DFT results

Calculations on tetragonal ZnFe5O8 [I-4m2] with r2SCAN+U yield a single-crystal elastic constant C11 of 287 GPa, a single-crystal elastic constant C12 of 103 GPa, a single-crystal elastic constant C13 of 148 GPa, a single-crystal elastic constant C33 of 261 GPa, a single-crystal elastic constant C44 of 90.3 GPa and a single-crystal elastic constant C66 of 38.7 GPa.
Calculations on monoclinic Ag2NpO2(PO4)2 [C2/m] with r2SCAN shifted to the HSE06 gap yield a real part of the refractive index at 589 nm with the electric field 11° off the a axis of 1.89, a RI at 589 nm (along b) of 2.14 and a principal index of refraction at λ = 589 nm with vibration direction 22° from c of 2.20.
With GW (G0W0 from r2SCAN), we obtain for rhombohedral Ba3(BO3)2 [R-3c] a calculated minimum vertical gap between the valence and conduction bands of 6.92 eV, a quasi-particle pole strength at the valence band top of 0.78, a quasi-particle pole strength at the conduction band bottom of 0.86, a calculated band gap including spin-orbit coupling of 6.89 eV and a calculated direct gap E_g,dir with spin-orbit coupling included of 6.92 eV.
With r2SCAN, we obtain for MoPd3 [I4/mmm] a nearest-neighbour bond length d(Mo–Pd) of 2.73 angstrom and a distance between nearest palladium atoms of 2.73 angstrom.